Computed values

According to r2SCAN, LiHfAuZn (F-43m) has a total magnetic moment per atom of 0.0 μ_B/atom.
At the PBEsol level, Bi2Pt2O7 (Fd-3m) shows a total magnetic moment per atom of 0.0 μ_B/atom.